According to BLYP, a (010)-oriented CaP4 surface (P21/c) (film thickness 5.2 Å) (remark: doubtful: it includes the strain energy of another functional's geometry) has an E_surf of 0.5 J m-2.
According to rev-vdW-DF2, neutral ruthenium on the aluminum site (site 2 of 2) in Ba2RuAlO6 (R-3m) (40-site supercell) (remark: not the ground state; doubtful: the moment doesn't fit the electron count, so bands are partly filled on this k-mesh) has a total magnetic moment per cell of 7.226 μ_B and a max. atomic spin moment ms of 1.644 μ_B.
According to r2SCAN, a neutral B interstitial in NbPdCu4 (F-43m) (24-atom cell) has a maximum change in position of a host atom of 0.563 Å.
According to HSE06, a (001)-oriented V3Zn2N surface (P4132) (film thickness 6.5 Å) has a calculated bandgap energy of 0.0 eV.